Calculated properties

[rSCAN] SeS₃ [P1, no. 1] (remark: doubtful: it includes the strain energy of another functional's geometry): energy of mixing from S and Se in the C2221 structure = 14.08 meV/atom